Simulation summary

At the rev-vdW-DF2//r²SCAN+rVV10 level, the etch reaction SnF4(s) + NMe3(g) → SnF4(NMe3)(g) of bulk SnF4 crystal (I4/mmm) (remark: only r2SCAN+rVV10 has a lab check's verdict) shows an overall reaction energy per atom removed of 0.04 eV.
At the rev-vdW-DF2//r²SCAN+rVV10 level, the reaction Al* + 3 F* + 3 NH3(g) → Al vacancy + Al(NH2)3(g) + 3 HF(g) at a top Al atom (originally bonded to 6 F) on α-AlF3(01-12) at its sixfold site (1.92 nm² cell) (remark: r2SCAN+rVV10 missed its lab check on which materials etch) shows an overall reaction energy per atom removed of 7.77 eV.